CsCuPSe3 (P21/c), temperature: 300, doping: 20 by DFT (r2SCAN) => n-type Fermi surface complexity factor N<sub>v</sub>*K* at 10²⁰ cm⁻³ and 300 K 1.6, n-type power factor anisotropy at room temperature (best-axis peak over worst-axis value at the same doping) 2.0, Fermi surface complexity factor at room temperature for a hole concentration of 10²⁰ cm⁻³ 0.8, p-type PF_best/PF_worst at room temperature and the optimal doping for the best axis 3.6